First-principles data

| Crystal | Case | Functional | Remark | Result |
|---|---|---|---|---|
| a-GaZnO (Ga:Zn = 1:5) | Zn atom (bonded to 4 O; 3.10 Å from the defect) at an O vacancy holding two H (charge +2; as one H on metal and a hydroxyl; the missing O was bonded to 1 Ga and 3 Zn; nearest metals Ga at 1.8 Å, Zn at 1.9 Å, Zn at 2.5 Å, Ga at 3.2 Å and Zn at 3.2 Å) | r²SCAN | not checked against measurements; a learned potential made the glass; without the cell's charged background, about 0.2 eV higher per unit of positive charge; with the core hole its sign may differ | initial-state Zn 1s core-level shift (CLS) from the mean Zn binding energy in the defect-free film 0.47 eV; ΔEB(Zn 1s, initial state) with respect to the same site in the defect-free cell 0.14 eV |
| monoclinic HfO2(010) slab contacted on both sides by TiN(001) | added Al atom (bonded to 5 O at 1.77 to 2.02 Å; 3.3 Å into the monoclinic HfO2(010) from the electrode's outer plane) at Al on Hf's site (3.3 Å into the monoclinic HfO2(010) from the electrode's outer plane) in a stack | r²SCAN | one small model of the interface; the stack has a lower, rebuilt form | Bader charge on Al in the ground state 2.59 e; change in the atom's electron count on creating its core hole, for bands within about 1 eV of the Fermi level 0.05 |
| Ge-Ge bond cleavage in GeH2(GeH3)-GeH3 (a cluster model of germanium) by OH⁻ in aqueous solution | direct reaction in 1 M etchant without forming an adduct, 2 extra explicit solvent waters | LC-ωPBE-D3(BJ)/SMD//B3LYP-D4 | this method missed its lab check | Gibbs energy change ΔG for forming the prereaction complex from the separated reactants at 25 °C 27.5 kJ/mol; Gibbs free energy of the intermediate (bond cleaved, new group on the central atom) relative to the separated reactants at 25 °C 86.7 kJ/mol; Gibbs energy ΔG of transition state 2 (transfer of hydrogen) relative to the infinitely separated reactants at 25 °C 104.0 kJ/mol; product-complex free energy at 25 °C, referenced to the free reactants 41.4 kJ/mol |
| GaN | Al_{Ga}–Be_{i} complex, charge +2, Cs symmetry, local vibrational mode: the 8th highest of 10 found about its light atoms, in a phonon gap | r²SCAN | its lab check passed, but had no case like this; further local modes may be missing | ν_harm 379 cm⁻¹ |